Calculated properties

| Compound | Space group | Case | Method | Calculated electronic band gap [eV] |
|---|---|---|---|---|
| Nb2Mo2Se5Te3 | Pm | -1.6% uniaxial strain along [001] | r²SCAN+rVV10 | 0.00 |
| Ge2SSe | - | two-dimensional (2D) nanosheet, -2.4% biaxial strain in its plane | LDA | 0.89 |
| Sn7Si | Cm | +1.5% biaxial strain in the (001) plane, other dimensions held | GGA-PBEsol | 0.00 |
| TaV2HfSi4 | Pmmm | at 4 GPa | GGA-PBEsol | 0.00 |
| YScInN3 | P3m1 | +3% biaxial strain in the (0001) plane, other dimensions held | HSE | 2.31 |
| Nb2CN | Cmmm | +1.5% shear strain between [010] and [001] | GGA-PBE | 0.00 |
| Co4GeSi3 | R3 | - | HSE | 0.00 |
| ZnSiN2 | R3m | +1.2% biaxial strain in the (0001) plane | r²SCAN | 0.96 |